formula & symmetry & functional & compression modulus [GPa] \\
\hline
Ce2Ru3Ir3B4 & P6/mmm, No. 191 & r²SCAN & 248 \\
CuAl5 & P4/mmm, No. 123 & r²SCAN & 103 \\
Mg2Ti7O15 & P21/m, No. 11 & r²SCAN & 183 \\
YSbSe3 & P21/m, No. 11 & r2SCAN+rVV10 & 32 \\
GdBiTe3 & R3m, No. 160 & r2SCAN+rVV10 & 30 \\
HfPt2Ag & Pmmn, No. 59 & r²SCAN & 198 \\
kappa-phase Zr9Re4B & - & r²SCAN & 155 \\
BiInTe & P21/m, No. 11 & r2SCAN+rVV10 & 25 \\
Cr3S4-type FeTi2S4 & C2/m, No. 12 & r²SCAN & 72 \\
Ta6ReAu & P4/mmm & r2SCAN+rVV10 & 231 \\
AgIn3As2Te2 & P-4m2, No. 115 & r²SCAN & 49 \\
MgHgZn2Se4 & I-42m, No. 121 & r²SCAN & 57 \\